Calculated properties

Compound, Theory, Remark, Result
"amorphous ZnO–WO₃–GeO₂ (62 mol% ZnO, 20 mol% WO₃, 18 mol% GeO₂)", r²SCAN, a learned potential made the glass, DC dielectric constant 13.4
amorphous C₈H₅N₂₉Si₅₈ (density 2.353 g/cm³), r²SCAN+rVV10, a learned potential made the glass, Young modulus 135 GPa; mean bond length ⟨d⟩ 1.977 Å; formation energy E_f -0.344 eV atom⁻¹; pressure -4.2 GPa
amorphous Si₀.₅Y₀.₄La₀.₁O₀.₈₈N₀.₅₈, r²SCAN, a learned potential made the glass, DC dielectric constant 13.8
"amorphous Ta₂O₅–GeO₂ (60 mol% Ta₂O₅, 40 mol% GeO₂)", r²SCAN+rVV10, a learned potential made the glass, ρ 6.762 g/cm3; Young modulus 87.0 GPa; average cation CN 5.25; mean bond length ⟨d⟩ 1.908 Å; formation energy E_f -2.73 eV atom⁻¹
amorphous S₄₈Ge₃₂Te₂₀, r²SCAN with HSE06's shift, a learned potential made the glass, RI at 1550 nm 2.618
amorphous Te₄₈As₄₀Se₁₂, r²SCAN+rVV10, a learned potential made the glass, ρ 5.256 g/cm3; Young modulus 19.8 GPa; average number of nearest neighbors per atom 2.48; mean bond length ⟨d⟩ 2.618 Å; formation energy E_f 0.0923 eV atom⁻¹
"amorphous SiO₂–La₂O₃–Ta₂O₅ (84.4 mol% SiO₂, 11.6 mol% La₂O₃, 4 mol% Ta₂O₅)", r²SCAN, a learned potential made the glass, energy of formation -3.075 eV atom⁻¹
amorphous Se₄₅Ge₂₆Te₂₂Ag₇, r²SCAN with HSE06's shift, "a learned potential made the glass; this method failed a lab check: Tauc gap, between like materials", calculated optical gap E_opt from Tauc extrapolation 0.925 eV